Calculated properties

a dielectric-dependent hybrid + spin-orbit coupling gives PbTiO3/YGaO3 on LSAT(001) a valence band lineup (PbTiO3 measured from YGaO3) of 1.60 eV, a computed bandgap of PbTiO3 of 2.30 eV and a computed bandgap of YGaO3 of 6.21 eV. r2SCAN+rVV10 with HSE06 band edges predicts that the hexagonal CuAlO2 (11-20)/rhombohedral MnTiO3 (01-12) heterointerface has a valence band lineup (CuAlO2 measured from MnTiO3) of 0.431 eV and a conduction band lineup (CuAlO2 measured from MnTiO3) of 0.578 eV.